DFT results

Q: What does PET-OMAD-S (machine-learned potential) give for Pb3SiS8 (space group R-3m, no. 166)?
A: The lowest zone-center optical phonon frequency (negative if imaginary) is 37.18 1/cm.

Q: What does rev-vdW-DF2 give for CdAl2SnO6 (space group P-3m1) (+0.75% biaxial strain in the (0001) plane)?
A: The lowest zone-center optical phonon frequency (negative if imaginary) is 58.34 1/cm.

Q: What does r2SCAN give for hcp yttrium?
A: The lowest zone-center optical phonon frequency (negative if imaginary) is 86.54 1/cm.

Task: estimate the PBEsol result for TiHfPb2O6 (space group I4mm, no. 107).
Answer: lowest zone-center optical phonon frequency (negative if imaginary) -36.38 1/cm, average high-frequency dielectric constant 6.908, polarization-averaged long-wavelength refractive index 2.628 and optical anisotropy Δn (n_e − n_o) -0.053

Q: What does PET-OMAD-S (machine-learned potential) give for Hf4CN2 (space group Cmme)?
A: The lowest zone-center optical phonon frequency (negative if imaginary) is 65.10 1/cm.

Q: What does PBEsol give for IrCu (space group P-6m2, no. 187)?
A: The lowest zone-center optical phonon frequency (negative if imaginary) is 104.9 1/cm.

Task: estimate the MACE-MPA-0+D3(BJ) (machine-learned potential) result for Ag2ClI (space group P4mm, no. 99).
Answer: lowest zone-center optical phonon frequency (negative if imaginary) -28.10 1/cm

Task: estimate the PET-OMat-S (machine-learned potential) result for WIrO4 (space group Cmmm) (remark: doubtful: it relaxed to a cell whose proportions differ from the given one's by over 8%).
Answer: lowest zone-center optical phonon frequency (negative if imaginary) 136.1 1/cm

Task: estimate the PET-OMat-S (machine-learned potential) result for ScRbO2 (space group R-3m, no. 166).
Answer: lowest zone-center optical phonon frequency (negative if imaginary) 84.83 1/cm

Q: What does PET-OMat-S (machine-learned potential) give for Mg6S5Te (space group P3m1)?
A: The lowest zone-center optical phonon frequency (negative if imaginary) is 32.99 1/cm.

Task: estimate the MACE-MPA-0 (machine-learned potential) result for MoTaN2 (space group P-3m1, no. 164).
Answer: lowest zone-center optical phonon frequency (negative if imaginary) 116.3 1/cm

Task: estimate the LDA result for a 2D slab of MoWTe4.
Answer: lowest zone-center optical phonon frequency (negative if imaginary) 75.00 1/cm

Task: estimate the PET-MAD-S 1.6 (machine-learned potential) result for InScN2 (space group P4/mmm, no. 123) (-1.5% strain along [100], no Poisson relaxation).
Answer: lowest zone-center optical phonon frequency (negative if imaginary) 170.8 1/cm

Task: estimate the SevenNet-l3i5 (machine-learned potential) result for Hg2Zn2S3Se (space group P3m1).
Answer: lowest zone-center optical phonon frequency (negative if imaginary) 24.36 1/cm

Q: What does PET-OMat-S (machine-learned potential) give for In8Ag3Ni (space group C2, no. 5)?
A: The lowest zone-center optical phonon frequency (negative if imaginary) is 26.17 1/cm.

Task: estimate the MACE-MPA-0 (machine-learned potential) result for MgFeCo2 (space group P4/mmm, no. 123).
Answer: lowest zone-center optical phonon frequency (negative if imaginary) 156.0 1/cm

Task: estimate the GFN1-xTB (tight binding) result for a 2D slab of ZrSSe (both in-plane lattice constants changed by +2%).
Answer: lowest zone-center optical phonon frequency (negative if imaginary) 111.7 1/cm

Task: estimate the PBE result for In3AlSb4 (space group P-43m, no. 215) (remark: doubtful).
Answer: lowest zone-center optical phonon frequency (negative if imaginary) 38.35 1/cm

Task: estimate the PET-MAD-S 1.6 (machine-learned potential) result for TaNbW2 (space group Pmmm).
Answer: lowest zone-center optical phonon frequency (negative if imaginary) 126.6 1/cm

Q: What does PBEsol give for HfZrO4 (HZO) (space group Pc, no. 7) (+1% (010) biaxial strain, out-of-plane dimension fixed)?
A: The lowest zone-center optical phonon frequency (negative if imaginary) is 108.3 1/cm, the average high-frequency dielectric constant is 5.108 and the polarization-averaged long-wavelength refractive index is 2.260.

Task: estimate the SevenNet-0+D3(BJ) (machine-learned potential) result for W2SSeTe2 (space group P3m1, no. 156) (under biaxial strain of +3% in the (0001) plane).
Answer: lowest zone-center optical phonon frequency (negative if imaginary) 14.75 1/cm

Task: estimate the PBEsol result for wurtzite cadmium selenide (under biaxial strain of +1.6% in the (0001) plane).
Answer: lowest zone-center optical phonon frequency (negative if imaginary) 33.85 1/cm

Q: What does PET-OMAD-S (machine-learned potential) give for Y2GaP3 (space group P-6m2)?
A: The lowest zone-center optical phonon frequency (negative if imaginary) is 27.99 1/cm.

Q: What does PET-OMAD-S+D3(BJ) (machine-learned potential) give for CdSiP2 (space group I-42d)?
A: The lowest zone-center optical phonon frequency (negative if imaginary) is 58.09 1/cm.